First-principles data

Q: What does rev-vdW-DF2 give for Nb5N6 (P63/mcm) (remark: not checked against measurements)?
A: The heat of formation at 298 K from solid niobium and N2 gas at 1 bar, with harmonic phonons is -1.258 eV/atom.

Q: What does optB88-vdW//rev-vdW-DF2 give for B2 ScZn (Pm-3m) (remark: not checked against measurements)?
A: The ΔHf(298 K), harmonic approximation is -0.414 eV/atom.

Q: What does RPBE//rev-vdW-DF2 give for Ti3P (P42/n) (remark: not checked against measurements)?
A: The heat of formation at 298 K from solid titanium and black phosphorus, with harmonic phonons is -0.849 eV/atom.

Task: estimate the RPBE//rev-vdW-DF2 result for gamma-TiH (P42/mmc) (remark: not checked against measurements).
Answer: heat of formation at 298 K from solid titanium and H2 gas at 1 bar, with harmonic phonons -0.270 eV/atom

Task: estimate the optB88-vdW//rev-vdW-DF2 result for D022 NbAl3 (I4/mmm).
Answer: ΔHf(298 K), harmonic approximation -0.418 eV/atom

Task: estimate the optB88-vdW//rev-vdW-DF2 result for PdF3 (R-3c) (remark: not checked against measurements; counts from a falsely ferromagnetic state of an element; open d shells are described poorly without a U).
Answer: heat of formation at 298 K from solid palladium and F2 gas at 1 bar, with harmonic phonons -1.377 eV/atom

Q: What does optB88-vdW//rev-vdW-DF2 give for HfP2 (Pnma) (remark: not checked against measurements)?
A: The heat of formation at 298 K from solid hafnium and black phosphorus, with harmonic phonons is -0.943 eV/atom.

Q: What does optB88-vdW//rev-vdW-DF2 give for MoP2 (Cmc21) (remark: not checked against measurements)?
A: The heat of formation at 298 K from solid molybdenum and black phosphorus, with harmonic phonons is -0.509 eV/atom.

Q: What does optB88-vdW//rev-vdW-DF2 give for CuP2 (P21/c) (remark: not checked against measurements)?
A: The heat of formation at 298 K from solid copper and black phosphorus, with harmonic phonons is -0.124 eV/atom.

Q: What does RPBE//rev-vdW-DF2 give for gamma-MoC (remark: not checked against measurements)?
A: The ΔHf(298 K), harmonic approximation is -0.129 eV/atom.

Task: estimate the rev-vdW-DF2 result for WAl12 (Im-3).
Answer: ΔHf(298 K), harmonic approximation -0.084 eV/atom

Q: What does r²SCAN+rVV10//rev-vdW-DF2 give for VF5 (Pnma) (remark: not checked against measurements; has imaginary modes)?
A: The heat of formation at 298 K from solid vanadium and F2 gas at 1 bar, with harmonic phonons is -2.931 eV/atom.

Q: What does r²SCAN+rVV10//rev-vdW-DF2 give for tetragonal MoB (remark: not checked against measurements)?
A: The ΔHf(298 K), harmonic approximation is -0.549 eV/atom.

Q: What does optB88-vdW//rev-vdW-DF2 give for Rh4Al13 (C2/m)?
A: The ΔHf(298 K), harmonic approximation is -0.618 eV/atom.

Task: estimate the optB88-vdW//rev-vdW-DF2 result for rutile NiF2 (P42/mnm) (remark: not checked against measurements; open d shells are described poorly without a U).
Answer: heat of formation at 298 K from solid nickel and F2 gas at 1 bar, with harmonic phonons -1.880 eV/atom

Q: What does optB88-vdW//rev-vdW-DF2 give for Cu3Al (Pmmn)?
A: The ΔHf(298 K), harmonic approximation is -0.182 eV/atom.

Q: What does rev-vdW-DF2 give for WCl5 (C2/m) (remark: not checked against measurements; open d shells are described poorly without a U)?
A: The heat of formation at 298 K from solid tungsten and Cl2 gas at 1 bar, with harmonic phonons is -0.991 eV/atom.

Task: estimate the optB88-vdW//rev-vdW-DF2 result for hexagonal TaSi2.
Answer: ΔHf(298 K), harmonic approximation -0.333 eV/atom

Task: estimate the rev-vdW-DF2 result for V7Al45 (C2/m).
Answer: ΔHf(298 K), harmonic approximation -0.155 eV/atom

Q: What does r²SCAN+rVV10//rev-vdW-DF2 give for α-alane (AlH3) (remark: not checked against measurements)?
A: The heat of formation at 298 K from solid aluminum and H2 gas at 1 bar, with harmonic phonons is -0.054 eV/atom.

Q: What does RPBE//rev-vdW-DF2 give for WC-type RuB (remark: not checked against measurements)?
A: The ΔHf(298 K), harmonic approximation is -0.338 eV/atom.

Task: estimate the RPBE//rev-vdW-DF2 result for Sc2C3 (I-43d) (remark: not checked against measurements; has imaginary modes).
Answer: ΔHf(298 K), harmonic approximation -0.284 eV/atom

Task: estimate the RPBE//rev-vdW-DF2 result for rutile-type VF2 (remark: not checked against measurements; has imaginary modes; open d shells are described poorly without a U).
Answer: heat of formation at 298 K from solid vanadium and F2 gas at 1 bar, with harmonic phonons -2.387 eV/atom

Task: estimate the r²SCAN+rVV10//rev-vdW-DF2 result for Ti7Cl16 (Pnnm) (remark: not checked against measurements; open d shells are described poorly without a U; a lower electronic state may exist).
Answer: heat of formation at 298 K from solid titanium and Cl2 gas at 1 bar, with harmonic phonons -1.920 eV/atom

Task: estimate the rev-vdW-DF2 result for alpha-TiBr3 (remark: not checked against measurements; has imaginary modes; open d shells are described poorly without a U).
Answer: heat of formation at 298 K from solid titanium and Br2 gas at 1 bar, with harmonic phonons -1.462 eV/atom

Q: What does rev-vdW-DF2 give for CoP3 skutterudite (remark: not checked against measurements)?
A: The heat of formation at 298 K from solid cobalt and black phosphorus, with harmonic phonons is -0.534 eV/atom.

Q: What does optB88-vdW//rev-vdW-DF2 give for MoOF4 (P21/c) (remark: not checked against measurements; has imaginary modes)?
A: The formation enthalpy at 298 K in the harmonic approximation, referenced to solid Mo, O2 gas at 1 bar and F2 gas at 1 bar is -2.574 eV/atom.

Q: What does RPBE//rev-vdW-DF2 give for Rh3P2 (P-4m2) (remark: not checked against measurements; has imaginary modes)?
A: The heat of formation at 298 K from solid rhodium and black phosphorus, with harmonic phonons is -0.680 eV/atom.

Task: estimate the r²SCAN+rVV10//rev-vdW-DF2 result for Nb2P (Pmma) (remark: not checked against measurements).
Answer: heat of formation at 298 K from solid niobium and black phosphorus, with harmonic phonons -0.947 eV/atom

Task: estimate the RPBE//rev-vdW-DF2 result for cubic BP (remark: not checked against measurements).
Answer: ΔfH at T = 298 K, harmonic, referenced to α-B + black P -0.420 eV/atom

Task: estimate the rev-vdW-DF2 result for V2P (Pnma) (remark: not checked against measurements).
Answer: heat of formation at 298 K from solid vanadium and black phosphorus, with harmonic phonons -0.798 eV/atom

Task: estimate the r²SCAN+rVV10//rev-vdW-DF2 result for Ni23B6 (Fm-3m) (remark: not checked against measurements).
Answer: ΔHf(298 K), harmonic approximation -0.177 eV/atom